Calculated properties

We ran GFN1-xTB (tight binding) on C1 N2 Ti3 (Immm) and found that its V/N is 9.4 A^3/atom.